First-principles data

Task: estimate the r²SCAN + spin-orbit coupling result for Sr2WO5 [Pnma].
Answer: spin splitting ΔEVB 0.00 meV, valence-band spin-splitting constant 0.00 eV Å, CB spin splitting 0.00 meV and linear spin-splitting coefficient of the conduction band 0.00 eV Å

Task: estimate the r²SCAN + spin-orbit coupling result for KYMgSe3 [Cmcm].
Answer: spin splitting ΔEVB 0.00 meV, valence-band spin-splitting constant 0.00 eV Å, CB spin splitting 0.00 meV and linear spin-splitting coefficient of the conduction band 0.00 eV Å

Q: What does r²SCAN + spin-orbit coupling give for K₂Hg₃Si₂S₈ [C2, No. 5]?
A: The spin splitting ΔEVB is 9 meV, the valence-band spin-splitting constant is 0.15 eV Å, the CB spin splitting is 0.00 meV and the linear spin-splitting coefficient of the conduction band is 0.07 eV Å.

Task: estimate the r²SCAN + spin-orbit coupling result for potassium cyanide (KCN) [R3m, No. 160].
Answer: spin splitting ΔEVB 0.00 meV and CB spin splitting 0.00 meV

Q: What does r²SCAN + spin-orbit coupling give for C₁₀H₂₀Cl₃NbO₂ [P-1, No. 2]?
A: The spin splitting ΔEVB is 0.00 meV, the valence-band spin-splitting constant is 0.00 eV Å, the CB spin splitting is 0.00 meV and the linear spin-splitting coefficient of the conduction band is 0.00 eV Å.

Task: estimate the r²SCAN + spin-orbit coupling result for In₃GaF₆ [Fm-3m, No. 225].
Answer: spin splitting ΔEVB 0.00 meV, valence-band spin-splitting constant 0.00 eV Å, CB spin splitting 0.00 meV and linear spin-splitting coefficient of the conduction band 0.00 eV Å

Q: What does r²SCAN + spin-orbit coupling give for BaCaAl₄O₈ [Imm2, No. 44]?
A: The spin splitting ΔEVB is 0.00 meV and the CB spin splitting is 0.00 meV.

Q: What does r²SCAN + spin-orbit coupling give for NaSrScF₆ [P-31c, No. 163]?
A: The spin splitting ΔEVB is 0.00 meV, the valence-band spin-splitting constant is 0.00 eV Å, the CB spin splitting is 0.00 meV and the linear spin-splitting coefficient of the conduction band is 0.00 eV Å.

Task: estimate the r²SCAN + spin-orbit coupling result for Zn₂In₂O₅ [R3m, No. 160].
Answer: spin splitting ΔEVB 0.00 meV and CB spin splitting 0.00 meV

Q: What does r²SCAN + spin-orbit coupling give for SrNb₂O₃(PO₄)₂ [R-3m, No. 166]?
A: The spin splitting ΔEVB is 0.00 meV, the valence-band spin-splitting constant is 0.00 eV Å, the CB spin splitting is 0.00 meV and the linear spin-splitting coefficient of the conduction band is 0.00 eV Å.

Q: What does r²SCAN + spin-orbit coupling give for Sc₂I₂Br [C2/m, No. 12]?
A: The spin splitting ΔEVB is 0.00 meV, the valence-band spin-splitting constant is 0.00 eV Å, the CB spin splitting is 0.00 meV and the linear spin-splitting coefficient of the conduction band is 0.00 eV Å.

Task: estimate the r²SCAN + spin-orbit coupling result for Mg₂AuInSe₄ [I-42m, No. 121].
Answer: spin splitting ΔEVB 8 meV, CB spin splitting 0.00 meV and linear spin-splitting coefficient of the conduction band 0.28 eV Å

Task: estimate the r²SCAN + spin-orbit coupling result for LaIClF [R3m, No. 160].
Answer: spin splitting ΔEVB 0.00 meV, CB spin splitting 47 meV and linear spin-splitting coefficient of the conduction band 0.27 eV Å

Q: What does r²SCAN + spin-orbit coupling give for C₁₆H₁₉NO₂S [P-1, No. 2]?
A: The spin splitting ΔEVB is 0.00 meV, the valence-band spin-splitting constant is 0.00 eV Å, the CB spin splitting is 0.00 meV and the linear spin-splitting coefficient of the conduction band is 0.00 eV Å.

Q: What does r²SCAN + spin-orbit coupling give for Cs₂K₃TlCl₆ [C2/m, No. 12]?
A: The spin splitting ΔEVB is 0.00 meV, the valence-band spin-splitting constant is 0.00 eV Å, the CB spin splitting is 0.00 meV and the linear spin-splitting coefficient of the conduction band is 0.00 eV Å.

Q: What does r²SCAN + spin-orbit coupling give for CsBe₂(HPO₄)(PO₄) [P-1, No. 2]?
A: The spin splitting ΔEVB is 0.00 meV, the valence-band spin-splitting constant is 0.00 eV Å, the CB spin splitting is 0.00 meV and the linear spin-splitting coefficient of the conduction band is 0.00 eV Å.